Simulation summary

- monoclinic hafnium oxide, pair made of an Al-on-Hf substitution and H in an interstitial position, overall spin moment 1 μB when the defect charge is -1, 0 μB when it is -2, metastable arrangement when it is -2: DD-r²SCAN (remark: one charge is never the lowest (negative U); a lower electronic state was found; depends on the cell's size; such values missed their lab check) energy released on relaxing charge state -1 from the equilibrium geometry of charge state -2 to its own 0.89 eV, Huang–Rhys factor S for relaxation in charge state -1 from the geometry of charge state -2 26, effective phonon energy ħΩ in charge state -1, along the -1/-2 configuration coordinate 27 meV, energy released on relaxing charge state -2 from the equilibrium geometry of charge state -1 to its own 0.65 eV, Huang–Rhys factor S for relaxation in charge state -2 from the geometry of charge state -1 17, effective phonon energy ħΩ in charge state -2, along the -1/-2 configuration coordinate 27 meV
- α-gallium nitride, Be-on-Ga substitution, spin-polarized, total moment 1 μB at charge state 0 and 0 μB at charge state -1: HSE06 hybrid DFT (remark: this level is far from its measurements; from an extrapolated curve; such values missed their lab check) energy released on relaxing charge state 0 from the equilibrium geometry of charge state -1 to its own 0.86 eV, Huang–Rhys factor S for relaxation in charge state 0 from the geometry of charge state -1 23
- wurtzite aluminum nitride, missing Al atom, spin-polarized, total moment 2 μB at charge state -1 and 1 μB at charge state -2: DD-r²SCAN (remark: such values missed their lab check) energy released on relaxing charge state -1 from the equilibrium geometry of charge state -2 to its own 0.79 eV, Huang–Rhys factor S for relaxation in charge state -1 from the geometry of charge state -2 12, effective phonon energy ħΩ in charge state -1, along the -1/-2 configuration coordinate 57 meV, energy released on relaxing charge state -2 from the equilibrium geometry of charge state -1 to its own 0.83 eV, Huang–Rhys factor S for relaxation in charge state -2 from the geometry of charge state -1 12, effective phonon energy ħΩ in charge state -2, along the -1/-2 configuration coordinate 61 meV
- cubic diamond (carbon), substitutional Ni impurity, spin-polarized, total moment 1 μB at charge state +1 and 2 μB at charge state 0: HISS (remark: the spin is unsure; such values missed their lab check) energy released on relaxing charge state +1 from the equilibrium geometry of charge state 0 to its own 0.23 eV, Huang–Rhys factor S for relaxation in charge state +1 from the geometry of charge state 0 4.9, effective phonon energy ħΩ in charge state +1, along the +1/0 configuration coordinate 47 meV, energy released on relaxing charge state 0 from the equilibrium geometry of charge state +1 to its own 0.24 eV, Huang–Rhys factor S for relaxation in charge state 0 from the geometry of charge state +1 4.9, effective phonon energy ħΩ in charge state 0, along the +1/0 configuration coordinate 48 meV
- 4H-silicon carbide, W-on-Si substitution, quasi-cubic Si site, spin moment 0 μB in charge state +2 and 1 μB in charge state +1: HSE06 hybrid DFT (remark: such values missed their lab check) energy released on relaxing charge state +2 from the equilibrium geometry of charge state +1 to its own 0.34 eV, Huang–Rhys factor S for relaxation in charge state +2 from the geometry of charge state +1 4.5, effective phonon energy ħΩ in charge state +2, along the +2/+1 configuration coordinate 66 meV, energy released on relaxing charge state +1 from the equilibrium geometry of charge state +2 to its own 0.33 eV, Huang–Rhys factor S for relaxation in charge state +1 from the geometry of charge state +2 4.5, effective phonon energy ħΩ in charge state +1, along the +2/+1 configuration coordinate 65 meV
- sapphire (alumina), Br-on-O substitution, overall spin moment 1 μB when the defect charge is +4, 2 μB when it is +3, metastable arrangement when it is +3: r2SCAN meta-GGA (remark: it has rearranged away from the named sites; one charge is never the lowest (negative U); the spin is unsure; a lower electronic state was found; an unsure charge correction; such values missed their lab check) energy released on relaxing charge state +4 from the equilibrium geometry of charge state +3 to its own 1.62 eV, Huang–Rhys factor S for relaxation in charge state +4 from the geometry of charge state +3 32, effective phonon energy ħΩ in charge state +4, along the +4/+3 configuration coordinate 43 meV, energy released on relaxing charge state +3 from the equilibrium geometry of charge state +4 to its own 2.17 eV, Huang–Rhys factor S for relaxation in charge state +3 from the geometry of charge state +4 62, effective phonon energy ħΩ in charge state +3, along the +4/+3 configuration coordinate 31 meV
- quartz (silica) (space group P3₂21, no. 154), Mg-on-Si substitution, spin-polarized, total moment 1 μB at charge state +1 and 0 μB at charge state 0: r2SCAN meta-GGA (remark: it has rearranged away from the named sites; the same atoms are lower as another defect; the spin is unsure; from an extrapolated curve; such values missed their lab check) energy released on relaxing charge state +1 from the equilibrium geometry of charge state 0 to its own 0.75 eV, Huang–Rhys factor S for relaxation in charge state +1 from the geometry of charge state 0 18
- monoclinic zirconia, S-on-O substitution, O site surrounded by 3 Zr atoms averaging 2.09 Å away, m_tot(q = +2) = 0 μB, m_tot(q = +1) = 1 μB: r2SCAN meta-GGA (remark: it has rearranged away from the named sites; one charge is never the lowest (negative U); such values missed their lab check) energy released on relaxing charge state +2 from the equilibrium geometry of charge state +1 to its own 2.03 eV, Huang–Rhys factor S for relaxation in charge state +2 from the geometry of charge state +1 36, effective phonon energy ħΩ in charge state +2, along the +2/+1 configuration coordinate 53 meV, energy released on relaxing charge state +1 from the equilibrium geometry of charge state +2 to its own 2.00 eV, Huang–Rhys factor S for relaxation in charge state +1 from the geometry of charge state +2 69, effective phonon energy ħΩ in charge state +1, along the +2/+1 configuration coordinate 26 meV
- ordered Hf₀.₅Zr₀.₅O₂ (space group Pc, no. 7), Co-on-Hf substitution, spin-polarized, total moment 4 μB at charge state -1 and 3 μB at charge state -2: DD-r²SCAN (remark: such values missed their lab check) energy released on relaxing charge state -1 from the equilibrium geometry of charge state -2 to its own 1.04 eV, Huang–Rhys factor S for relaxation in charge state -1 from the geometry of charge state -2 23, effective phonon energy ħΩ in charge state -1, along the -1/-2 configuration coordinate 39 meV, energy released on relaxing charge state -2 from the equilibrium geometry of charge state -1 to its own 1.19 eV, Huang–Rhys factor S for relaxation in charge state -2 from the geometry of charge state -1 27, effective phonon energy ħΩ in charge state -2, along the -1/-2 configuration coordinate 38 meV
- silicon-I, pair made of a substitutional Zn impurity and Fe in an interstitial position, spin-polarized, total moment 4 μB at charge state 0 and 3 μB at charge state -1: HISS (remark: such values missed their lab check) energy released on relaxing charge state 0 from the equilibrium geometry of charge state -1 to its own 0.10 eV, Huang–Rhys factor S for relaxation in charge state 0 from the geometry of charge state -1 4.9, effective phonon energy ħΩ in charge state 0, along the 0/-1 configuration coordinate 20 meV, energy released on relaxing charge state -1 from the equilibrium geometry of charge state 0 to its own 0.10 eV, Huang–Rhys factor S for relaxation in charge state -1 from the geometry of charge state 0 4.9, effective phonon energy ħΩ in charge state -1, along the 0/-1 configuration coordinate 21 meV
- β-Ga2O3 (space group C2/m), W on Ga's site, on the Ga site with 6 O neighbours at a mean 2.00 Å, net spin 0 μB at charge +3 and 1 μB at charge +2: r2SCAN meta-GGA (remark: such values missed their lab check) energy released on relaxing charge state +3 from the equilibrium geometry of charge state +2 to its own 1.01 eV, Huang–Rhys factor S for relaxation in charge state +3 from the geometry of charge state +2 22, effective phonon energy ħΩ in charge state +3, along the +3/+2 configuration coordinate 39 meV, energy released on relaxing charge state +2 from the equilibrium geometry of charge state +3 to its own 1.03 eV, Huang–Rhys factor S for relaxation in charge state +2 from the geometry of charge state +3 22, effective phonon energy ħΩ in charge state +2, along the +3/+2 configuration coordinate 40 meV
- diamond-cubic germanium (space group Fd-3m, no. 227), pair made of a substitutional Sb impurity and a monovacancy, spin-polarized, total moment 2 μB at charge state -1 and 1 μB at charge state -2: HISS (remark: the spin is unsure; such values missed their lab check) energy released on relaxing charge state -1 from the equilibrium geometry of charge state -2 to its own 0.13 eV, Huang–Rhys factor S for relaxation in charge state -1 from the geometry of charge state -2 11, effective phonon energy ħΩ in charge state -1, along the -1/-2 configuration coordinate 13 meV, energy released on relaxing charge state -2 from the equilibrium geometry of charge state -1 to its own 0.13 eV, Huang–Rhys factor S for relaxation in charge state -2 from the geometry of charge state -1 10, effective phonon energy ħΩ in charge state -2, along the -1/-2 configuration coordinate 13 meV
- β-silicon nitride, As-on-N substitution, N site with 3 Si ligands, mean bond length 1.74 Å, net spin moment 1 μB when the charge is -1 and 0 μB when it is -2, metastable geometry at charge -1: HSE06 hybrid DFT (remark: one charge is never the lowest (negative U); such values missed their lab check) energy released on relaxing charge state -1 from the equilibrium geometry of charge state -2 to its own 0.83 eV, Huang–Rhys factor S for relaxation in charge state -1 from the geometry of charge state -2 20, effective phonon energy ħΩ in charge state -1, along the -1/-2 configuration coordinate 35 meV, energy released on relaxing charge state -2 from the equilibrium geometry of charge state -1 to its own 0.99 eV, Huang–Rhys factor S for relaxation in charge state -2 from the geometry of charge state -1 22, effective phonon energy ħΩ in charge state -2, along the -1/-2 configuration coordinate 39 meV
- bixbyite indium oxide, Cu-on-In substitution, In site with 6 O ligands, mean bond length 2.19 Å, net spin moment 2 μB when the charge is 0 and 1 μB when it is -1, metastable geometry at charge 0: DD-r²SCAN (remark: such values missed their lab check) energy released on relaxing charge state 0 from the equilibrium geometry of charge state -1 to its own 0.94 eV, Huang–Rhys factor S for relaxation in charge state 0 from the geometry of charge state -1 23, effective phonon energy ħΩ in charge state 0, along the 0/-1 configuration coordinate 36 meV, energy released on relaxing charge state -1 from the equilibrium geometry of charge state 0 to its own 1.06 eV, Huang–Rhys factor S for relaxation in charge state -1 from the geometry of charge state 0 30, effective phonon energy ħΩ in charge state -1, along the 0/-1 configuration coordinate 32 meV
- IGZO (space group P2/m, no. 10), pair made of an Al-on-Zn substitution and a missing O atom, with an ordered cation distribution, O site with local environment 2 Ga + 2 Zn, mean neighbour distance 2.03 Å, net spin moment 1 μB when the charge is +2 and 0 μB when it is +1, in a metastable geometry when it is +2: HISS (remark: one charge is never the lowest (negative U); the pair isn't bound at some charges; such values missed their lab check) energy released on relaxing charge state +2 from the equilibrium geometry of charge state +1 to its own 1.46 eV, Huang–Rhys factor S for relaxation in charge state +2 from the geometry of charge state +1 69, effective phonon energy ħΩ in charge state +2, along the +2/+1 configuration coordinate 18 meV, energy released on relaxing charge state +1 from the equilibrium geometry of charge state +2 to its own 1.32 eV, Huang–Rhys factor S for relaxation in charge state +1 from the geometry of charge state +2 57, effective phonon energy ħΩ in charge state +1, along the +2/+1 configuration coordinate 20 meV
- zinc-blende gallium phosphide (space group F-43m, no. 216), Au-on-Ga substitution, spin-polarized, total moment 1 μB at charge state -1 and 0 μB at charge state -2: HISS (remark: such values missed their lab check) energy released on relaxing charge state -1 from the equilibrium geometry of charge state -2 to its own 0.16 eV, Huang–Rhys factor S for relaxation in charge state -1 from the geometry of charge state -2 9.0, effective phonon energy ħΩ in charge state -1, along the -1/-2 configuration coordinate 16 meV, energy released on relaxing charge state -2 from the equilibrium geometry of charge state -1 to its own 0.16 eV, Huang–Rhys factor S for relaxation in charge state -2 from the geometry of charge state -1 8.9, effective phonon energy ħΩ in charge state -2, along the -1/-2 configuration coordinate 16 meV
- zinc-blende SiGe (space group F-43m), Fe on Si's site, an ordered alloy, net spin 4 μB at charge 0 and 5 μB at charge -1: HSE06 hybrid DFT (remark: the spin is unsure; such values missed their lab check) energy released on relaxing charge state 0 from the equilibrium geometry of charge state -1 to its own 0.04 eV, Huang–Rhys factor S for relaxation in charge state 0 from the geometry of charge state -1 2.6, effective phonon energy ħΩ in charge state 0, along the 0/-1 configuration coordinate 15 meV, energy released on relaxing charge state -1 from the equilibrium geometry of charge state 0 to its own 0.05 eV, Huang–Rhys factor S for relaxation in charge state -1 from the geometry of charge state 0 3.1, effective phonon energy ħΩ in charge state -1, along the 0/-1 configuration coordinate 17 meV